Computed values

compound, space group, functional, result
SmMoO4Br, P-1, DFT (r2SCAN), effective mass of holes in the a direction 0.46 m_e
MnGa2Br2Cl6, C2/m, r2SCAN+U+rVV10, effective hole mass along a direction tilted 17° from the c axis 5.2 m_e; hole effective mass at 17 degrees from the direction perpendicular to the bc plane 6.0 m_e; hole effective mass along b 16 m_e
Cs2RaI4, C2/m, r2SCAN+rVV10, m*_h (12° off [10−1]) 0.56 m_e; hole effective mass along b 2.2 m_e; m*_h (7° off [101]) 3.9 m_e
VWF6, R-3, r2SCAN+U, effective mass of holes in the a–b plane 14 m_e; hole eff. mass (c direction) 9.2 m_e
enstatite (magnesium metasilicate), -, DFT (r2SCAN), effective mass of holes in the a direction 2.9 m_e; hole eff. mass (c direction) 18 m_e; hole effective mass along b 20 m_e
lutetium orthovanadate, P4/nbm, DFT (r2SCAN), effective mass of holes in the a–b plane 3.2 m_e; hole eff. mass (c direction) 6.4 m_e
Mg2SeS, I-42d, DFT (r2SCAN), effective mass of holes in the a–b plane 1.8 m_e; hole eff. mass (c direction) 1.5 m_e
C28H26Cl6N4Pt, P-1, r2SCAN+rVV10, m*_h (5° off [011]) 6.0 m_e; hole effective mass at 5 degrees from the direction perpendicular to the bc plane 10 m_e; m*_h (7° off [01−1]) 26 m_e
Pb3TeO6, R-3, DFT (r2SCAN), effective mass of holes in the a–b plane 1.5 m_e; hole eff. mass (c direction) 2.9 m_e
thorium selenite, P21/c, DFT (r2SCAN), hole eff. mass (14° from ab-plane normal) 2.3 m_e; hole effective mass along b 2.8 m_e; m_h at 14° to [100] 12 m_e
KVCl4, I41/amd, r2SCAN+U+rVV10, effective mass of holes in the a–b plane 11 m_e; hole eff. mass (c direction) 12 m_e
LaCu3Te3, R-3, r2SCAN+rVV10, effective mass of holes in the a–b plane 0.36 m_e; hole eff. mass (c direction) 0.79 m_e
LaMg2NbN4, Pmn21, DFT (r2SCAN), effective mass of holes in the a direction 0.84 m_e; hole effective mass along b 3.8 m_e; hole eff. mass (c direction) 13 m_e
K2Be5As4, Cmcm, DFT (r2SCAN), hole eff. mass (c direction) 0.24 m_e; effective mass of holes in the a direction 0.67 m_e; hole effective mass along b 0.82 m_e
PbSiSe3, C2/m, r2SCAN+rVV10, hole effective mass along b 0.60 m_e; effective mass of holes normal to the (100) plane 1.3 m_e; hole eff. mass (c direction) 3.3 m_e
CdSnCl4, P2/m, r2SCAN+rVV10, hole eff. mass (11° from ab-plane normal) 0.92 m_e; hole effective mass along b 3.6 m_e; m_h at 11° to [100] 6.0 m_e